First-principles data

VCuF4 [P2_1/c]
functional: r2SCAN+U
formation energy: -2.5 eV per atom

Sr5BaO6 [C2/m]
functional: the RPA on formation and cohesion (on r2SCAN's orbitals)
cohesive energy by the RPA: 5.00 eV per atom
formation energy by the RPA: -2.98 eV per atom

AlP [Pbam]
functional: LAK
net magnetic moment: 0.0 μB per atom

CoNiCa2N2 [Pmmm]
functional: DFT-PBEsol
volume: 14 Å³ per atom

Ni4Fe3 (107) surface [I4/mmm]
functional: DFT-r2SCAN
surface energy: 2.2 J/m²

Ta2FeMnBiSr3O12 (310) surface [Cc]
functional: DFT-r2SCAN
surface energy: 1.0 J/m²

CaMn2F6 [Immm]
functional: r2SCAN+U
density: 4.01 g/cm³
energy above competing phases: 28 meV/atom

Fe4BaAs4 [Pmm2], double counting: fixed, bands: r2scan, kelvin: 600
functional: r2SCAN+DMFT at 600 K with a fixed double counting, paramagnetic
paramagnet's gap by DMFT: 0.0 eV
paramagnet's largest lasting local moment along one axis by DMFT: 1.46 μB
largest instantaneous local moment along one axis by DMFT: 2.23 μB

Ge2C [P-1]
functional: DFT-r2SCAN
density: 4.49 g/cm³
energy above competing phases: 60 meV/atom
cohesive energy: 5.06 eV/atom
states at Fermi level: 0.02 per eV per atom

Au7Pd4Y [P-1]
functional: DFT-r2SCAN
formation energy: -0.3 eV per atom

LiLuN4O12 (100) surface [P1]
functional: DFT-r2SCAN
surface energy: 0.1 J/m²

HfN2 (114) surface [I4/mcm]
functional: DFT-r2SCAN
work function: 4.0 eV

La2CuMnO6 [P-1]
functional: r2SCAN+rVV10
volume: 12 Å³ per atom

Mn2Fe3Ge [P63/mmc], (0001) surface
functional: DFT-r2SCAN
surface energy: 2.0 J/m²

rock-salt CrN [Fm-3m]
functional: DFT-r2SCAN
gain of a spin spiral over the lowest collinear order: 0.0 meV per magnetic atom
angle from collinear of the spiral's nearest spins that turn: 0.00 °
twist of the spin spiral: 0 ° per nm

NbTi2Na2Te5 [Pmm2]
functional: DFT-r2SCAN
shear modulus: 29 GPa
Young's modulus: 71 GPa

Mn6GaGe [P-6m2]
functional: DFT-r2SCAN
volume: 14 Å³ per atom

ordered In0.6Ga0.4Sb [C2]
functional: r2SCAN+rVV10
density: 5.67 g/cm³
energy above competing phases: 5 meV/atom
cohesive energy: 3.00 eV/atom

InYBa3Sb4 [Pnma]
functional: DFT-r2SCAN
net magnetic moment: 0.0 μB per atom

GaCdAsS [R3m]
functional: DFT-r2SCAN
volume: 24 Å³ per atom

Ni2Na3O6 [C2/m]
functional: DFT-r2SCAN
bulk modulus: 111 GPa

orthorhombic CoErO3
functional: r2SCAN+rVV10
remark: 4f moments left out
net magnetic moment: 0.0 μB per atom

ilmenite NaSbO3
functional: LAK
density: 4.93 g/cm³
lab value: density = 4.8 g/cm³ (powder, commercial grade, about 95% pure)

TiFe20O32 [R32]
functional: r2SCAN+U
bulk modulus: 165 GPa

Ni2CoMn3 (13-1) surface [C2/m]
functional: DFT-r2SCAN
surface energy: 1.8 J/m²

GaBi3Te6 [P2_1/c]
functional: r2SCAN+rVV10
net magnetic moment: 0.0 μB per atom

CrZrMg2C2N2 [P6_3/mmc]
functional: DFT-r2SCAN
largest atomic moment: 1.29 μB
magnetisation: 0.00 T
size of the spin polarisation at Fermi level: 0.00 %
lead of parallel spins over the best other order: -140 meV per magnetic atom

FeMnF5 [Pnma]
functional: r2SCAN+U
largest atomic moment: 4.14 μB
magnetisation: 0.00 T
lead of parallel spins over the best other order: -92 meV per magnetic atom

Cd2La (10-12) surface [P6/mmm]
functional: DFT-r2SCAN
work function: 3.1 eV

VPt2Al3 [P-3m1]
functional: DFT-r2SCAN
remark: the magnetic order is undecided
net magnetic moment: 0.0 μB per atom

InZr3F13 [R-3m]
functional: r2SCAN+rVV10
density: 3.82 g/cm³
cohesive energy: 5.67 eV/atom

TmWO7P [P2_1/c]
functional: r2SCAN+rVV10
density: 6.54 g/cm³
energy above competing phases: 72 meV/atom